According to binary-encounter-Bethe (BEB) theory on G0W0 levels//ωB97X-D3(BJ), gaseous TiF4(OMe2) (name: (dimethyl ether)tetrafluorotitanium) (remark: not checked against measurements) has a total electron impact ionisation cross-section at 100 eV of 15.2 Å², a total electron impact ionisation cross-section at 200 eV of 13.4 Å², a total electron impact ionisation cross-section at 500 eV of 8.62 Å² and a total electron impact ionisation cross-section at 1000 eV of 5.43 Å².
At the r2SCAN+rVV10//rev-vdW-DF2 level, the reaction Rh(EtCp)(chd)* → Rh(chd)* + (EtCp)* on Rh(111) precovered with 5.7 NH per nm² (1.57 nm² cell, chd: 1,3-cyclohexadiene) (remark: the same calculation in rev-vdW-DF2 missed its lab check on clean surfaces' barriers; DFT didn't follow the whole path; the slab's lower magnetic state isn't used) shows an E_TS − E_IS, with the adsorbed reactant as initial state of 1.99 eV and an E_TS relative to the gas-phase reactant of 0.75 eV.
At the r2SCAN+rVV10 level, the band of the Si-O stretch of O bonded to C and Si (mixed with the symmetric Si-O stretch of O bonded to two Si; O-C stretch of CH3 bonded to O; 2 modes per cell) at the reacting site after the step O-H* + Si(nPr)(OMe)3 → O-Si(OMe)3* + C3H8 on amorphous SiO2 with 4.1 OH per nm² (1.5 nm² cell) (remark: such values missed their lab check in r2SCAN+rVV10; one small patch, and a learned potential made the glass; the product may have lower forms) shows an intensity-weighted band centre (harmonic) of 813 cm^-1 and a harmonic wavenumber after deuteration (H → D) of 804 cm^-1.
According to DD-PBE0 on r2SCAN geometries, a single Ir interstitial in silicon-rich amorphous SiN:H with 13% H content (total cell charge 0, mean over cells of the lowest-energy site) (remark: not checked against measurements; the glass is a bond-switching model; an electronic state is unsure) has an E_sol (ref. free Ir atom) of -6.33 eV.
According to DFT-HSE06, a N_O-N_O pair in α-quartz germanium oxide (charge -1, spin 1/2, about C1 symmetry, nucleus: Ge with 3 O at 1.74 to 1.77 Å and 1 N at 1.81 Å, 1.81 Å from the atom with the most spin) (remark: this charge is never the stable one; the isotropic part lacks core polarization) has an isotropic ⁷³Ge hyperfine constant of 22.2 MHz and an anisotropic ⁷³Ge hyperfine coupling constant b (A∥ = a + 2b) of 0.56 MHz.
At the LDA on r2SCAN+rVV10 geometries level, the short-circuited Ir/o-Hf₀.₅Zr₀.₅O₂/Ir heterostructure (polar Pca2_1 phase, all layers (111)-oriented) (6 cation planes thick, ordered alloy, fcc Ir strained to fit the film, abrupt single-domain model, polarization counted from cubic fluorite, with 1 O removed for each outermost cation at its top interface) (remark: not checked against measurements; such voltages were far off in lab checks, mostly with the wrong sign) shows a built-in voltage V_bi (top minus bottom electron barrier, D = 0) of -0.53 V.
According to optB88-vdW//rev-vdW-DF2, Cp adsorbed on Co/Si-terminated CoSi(100) precovered with 15.4 Si per nm² (1.17 nm² cell) (remark: the same calculation in rev-vdW-DF2 missed its lab check on clean surfaces) has a formation energy referenced to gas-phase CH₄ and H₂ of 4.40 eV and an adsorption energy difference from the bare surface (positive if weaker) of -0.38 eV.
At the HSE06 on r2SCAN geometries level, Ge (Fd-3m) with Cd on 3.12% of the Ge sites (1.4×10²¹ cm⁻³) (periodic array of neutral dopants, at the undoped r2SCAN lattice, no spin-orbit coupling, conduction band edge taken at L) (remark: not checked against measurements) shows an energy of the VBM above the Fermi level for the undoped host at the same hole concentration, assuming rigid bands of 0.726 eV and a g(E_F) of the undoped host in the rigid-band model at equal hole concentration of 6.8e+21 per eV per cm³.